{"formula": "LiAu7O4", "sg": "C2/m, no. 12", "xc": "DFT-PBEsol", "volume [Å³/atom]": 16.5}
{"formula": "Bi2O2S", "sg": "R-3m, no. 166", "xc": "PBE+D3", "volume [Å³/atom]": 19.8}
{"formula": "Pb2SnTi3O9", "sg": "P4/mmm, no. 123", "case": "under an applied pressure of 2 GPa", "xc": "DFT (LDA)", "volume [Å³/atom]": 11.6}
{"formula": "In4BP5", "sg": "Cm, no. 8", "case": "-2% (001) biaxial strain", "xc": "DFT-PBE", "volume [Å³/atom]": 22.3}
{"formula": "PtCoO2", "sg": "R-3m, no. 166", "xc": "PET-OMat-S (machine-learned potential)", "volume [Å³/atom]": 10.5}
{"formula": "MgZnO2", "sg": "P-4m2, no. 115", "case": "+2.4% (100) biaxial strain", "xc": "DFT-PBE", "volume [Å³/atom]": 12.6}
{"formula": "K3MnF6", "sg": "P-1, no. 2", "xc": "PBE+U", "volume [Å³/atom]": 17.4}
{"formula": "CoNi2Si6", "sg": "P-3m1", "xc": "SevenNet-0 (machine-learned potential)", "volume [Å³/atom]": 13.2}
{"formula": "ScTi3C4", "sg": "Cmmm, no. 65", "case": "-1.5% (010) biaxial strain", "xc": "GFN1-xTB (tight binding)", "volume [Å³/atom]": 9.8}
{"formula": "YScSi2O7", "sg": "C2, no. 5", "case": "+2% [100] uniaxial strain", "xc": "DFT-PBEsol", "volume [Å³/atom]": 12.2}
{"formula": "K2CaZrO4", "sg": "F-43m", "xc": "MACE-MPA-0 (machine-learned potential)", "volume [Å³/atom]": 27.3}
{"formula": "WMoN2", "sg": "P-3m1", "case": "+0.5% biaxial strain in the (0001) plane", "xc": "DFT-PBE", "volume [Å³/atom]": 10.2}